Calculated properties

formula	symmetry	case	functional	result
orthorhombic Mn	Cmcm	neutral hydrogen in an interstitial position (H_i), 24-atom supercell	r2SCAN meta-GGA	density of electronic states g(E) within roughly 0.4 eV on either side of the Fermi level 1.161 states/eV per atom
cubic Ca1 Sc1 Zn4	F-43m	substitutional lutetium impurity at the scandium site (Lu_Sc), 1-in-4 replacement	DFT (PBEsol)	density of electronic states g(E) within roughly 0.4 eV on either side of the Fermi level 0.533 states/eV per atom
tetragonal Cu1 Pt9 Sn2	P4/mmm	substitutional iridium impurity at the platinum site (Ir_Pt) (site 4 of 4), 1-in-18 replacement	DFT (PBEsol)	density of electronic states g(E) within roughly 0.4 eV on either side of the Fermi level 0.765 states/eV per atom
monoclinic Al1 Ca3 Mg2	P2/m	neutral magnesium-site vacancy (V_Mg) (next to 8 Ca and 6 Mg), 48-atom supercell	rMS-RPBEl	density of electronic states g(E) within roughly 0.4 eV on either side of the Fermi level 0.663 states/eV per atom
cubic O12 Sr4 Ta1 Ti3	Im-3m	neutral titanium antisite on the strontium site (Ti_Sr), 40-atom supercell	GAM	density of electronic states g(E) within roughly 0.4 eV on either side of the Fermi level 0.423 states/eV per atom
monoclinic Ge4 La3 Pd4	C2/m	-	rev-vdW-DF2	density of electronic states g(E) within roughly 0.4 eV on either side of the Fermi level 0.660 states/eV per atom
tetragonal B1 Co2	I4/mcm	substitutional rhenium impurity at the cobalt site (Re_Co), 1-in-16 replacement	HSE06 hybrid DFT	density of electronic states g(E) within roughly 0.4 eV on either side of the Fermi level 0.168 states/eV per atom; spin polarization around the Fermi energy 9.99 %; total spin moment per cell 23.97 μ_B; largest local magnetic moment (spin contribution) 1.860 μ_B
tetragonal Ge3 Ir4 La2 Rh1	P-4m2	neutral lanthanum-site vacancy (V_La), 30-atom supercell	r2SCAN meta-GGA	density of electronic states g(E) within roughly 0.4 eV on either side of the Fermi level 0.557 states/eV per atom